DFT results

[DD-RSH-CAM] ordered In0.75Al0.25As (P-43m), iridium atom occupying an aluminum lattice site, an ordered alloy: nearest-neighbour distance d_NN of Ir (neighbour: As), charge +2 = 2.36 Å, displacement of Ir from the lattice site in charge state +2 = 0.01 Å, nearest-neighbour distance d_NN of Ir (neighbour: As), charge +1 = 2.38 Å, displacement of Ir from the lattice site in charge state +1 = 0.09 Å, nearest-neighbour distance d_NN of Ir (neighbour: As), charge -1 = 2.43 Å, displacement of Ir from the lattice site in charge state -1 = 0.01 Å
[HSE06] CuAu-ordered Ga0.5Al0.5As, iridium atom occupying a gallium lattice site, an ordered alloy: nearest-neighbour distance d_NN of Ir (neighbour: As), charge +2 = 2.36 Å, displacement of Ir from the lattice site in charge state +2 = 0.05 Å, nearest-neighbour distance d_NN of Ir (neighbour: As), charge +1 = 2.38 Å, displacement of Ir from the lattice site in charge state +1 = 0.05 Å, nearest-neighbour distance d_NN of Ir (neighbour: As), charge 0 = 2.39 Å, displacement of Ir from the lattice site in charge state 0 = 0.02 Å